formula  symmetry  theory  conduction-band effective mass [m0]
CsRbSnBr₄Cl₂  I-4m2  rev-vdW-DF2  0.45